Crystal	Symmetry	Case	Theory	Remark	Principal ⁶⁹Ga hyperfine value (smallest in size) [MHz]	Principal ⁶⁹Ga hyperfine value (middle in size) [MHz]	Principal ⁶⁹Ga hyperfine value (largest in size) [MHz]
GaN	-	complex of an aluminum substitutional on gallium and a beryllium substitutional on gallium, charge 0, spin 1/2, about Cs symmetry, nucleus: Ga with 4 N at 1.94 to 1.95 Å, 4.39 Å from the atom with the most spin, mean of 2 alike	HSE	the isotropic part lacks core polarization	-5.15	-7.20	-7.54
GaAs	-	complex of a gallium-on-arsenic antisite and a nitrogen substitutional on arsenic, charge -1, spin 1/2, about C1 symmetry, nucleus: Ga with 3 As at 2.44 to 2.48 Å and 1 Ga at 2.50 Å, 2.5 Å from the atom with the most spin	HSE	the isotropic part lacks core polarization	416	419	591
monoclinic Ga2O3	-	complex of a germanium substitutional on gallium and a zinc substitutional on gallium, charge +1, spin 1/2, on the Ga site with 4 O at a mean 1.84 Å and the Ga site with 4 O at a mean 1.84 Å, about C1 symmetry, nucleus: Ga with 4 O at 1.82 to 1.87 Å, 3.23 Å from the atom with the most spin	HSE	the isotropic part lacks core polarization	-24.7	-26.2	-26.6
GaP	-	lithium substitutional on gallium, charge -1, spin 1/2, about C3v symmetry, nucleus: Ga with 4 P at 2.31 to 2.38 Å, 4.6 Å from the atom with the most spin, mean of 6 alike	HSE	the isotropic part lacks core polarization	-7.38	-7.69	-8.10
InGaZnO4	P2/m	Li on Zn's site next to interstitial F, Ga and Zn ordered in rows, charge +1, spin 3/2, about C1 symmetry, nucleus: Ga with 5 O at 1.85 to 2.07 Å, 4.31 Å from the atom with the most spin	HSE	the isotropic part lacks core polarization	-36.8	-38.1	-40.5